Formula & Symmetry & Method & Remark & Result \\
\hline
Ba2Cu3 & R-3m & r²SCAN & - & C11 50.4 GPa; C12 21.6 GPa; C13 22.5 GPa; C33 43.3 GPa; C44 17.5 GPa; C14 -5.4 GPa \\
TiV2O6 & Cm & r²SCAN+U & - & C44 80.3 GPa; C55 95.6 GPa; C66 52.4 GPa; C15 -31.5 GPa; C25 -36.8 GPa; C35 -53.3 GPa \\
BaZnMnF7 & P21/c & r²SCAN+U & - & C11 80.7 GPa; C12 49.7 GPa; C13 44.0 GPa; C22 106 GPa; C23 43.4 GPa; C33 110 GPa \\
C6H5O7PSSn2 & P-1 & r²SCAN+rVV10 & - & C24 -4.1 GPa; C25 -7.4 GPa; C26 -5.0 GPa; C34 -21.2 GPa; C35 -28.2 GPa; C36 3.5 GPa \\
ZrTa2C2 & Immm & r²SCAN & - & C11 435 GPa; C12 87.6 GPa; C13 120 GPa; C22 611 GPa; C23 107 GPa; C33 331 GPa \\
La3Mg3Ga8 & Immm & r²SCAN & - & C11 129 GPa; C12 51.4 GPa; C13 40.5 GPa; C22 94.4 GPa; C23 45.6 GPa; C33 96.6 GPa \\
Bi2GeO5 & C2/c & r²SCAN & - & C44 32.8 GPa; C55 43.5 GPa; C66 23.7 GPa; C15 -0.8 GPa; C25 9.8 GPa; C35 19.5 GPa \\
Ca2NiSn2 & C2/m & r²SCAN & - & C11 90.1 GPa; C12 30.8 GPa; C13 35.1 GPa; C22 108 GPa; C23 40.5 GPa; C33 96.6 GPa \\
Ba2AgGa2 & C2/m & r²SCAN & - & C46 -1.2 GPa \\
Zr5Si2Te2 & Cmce & r²SCAN & - & C11 158 GPa; C12 70.3 GPa; C13 64.7 GPa; C22 225 GPa; C23 55.9 GPa; C33 222 GPa \\
Ag2MgMn2O6 & R-3 & r²SCAN+U & elastically unstable & C15 -9.2 GPa \\
La6YIn2 & C2/m & r²SCAN & - & C11 48.8 GPa; C12 23.0 GPa; C13 23.3 GPa; C22 52.4 GPa; C23 30.6 GPa; C33 54.4 GPa \\
LiMgPdSn-type MnCoNiAl & - & r²SCAN & - & C11 275 GPa; C12 136 GPa; C44 154 GPa \\
Hg2SnGeAs4 & I-4 & r²SCAN+rVV10 & - & C11 85.7 GPa; C12 48.4 GPa; C13 50.0 GPa; C33 81.2 GPa; C44 37.8 GPa; C66 37.3 GPa \\
Y3Pt2Sn3 & Cmcm & r²SCAN & - & C44 54.8 GPa; C55 53.6 GPa; C66 46.4 GPa \\
Sc5Bi4Se & I4/mmm & r²SCAN+rVV10 & - & C11 116 GPa; C12 63.6 GPa; C13 25.1 GPa; C33 158 GPa; C44 28.5 GPa; C66 67.5 GPa \\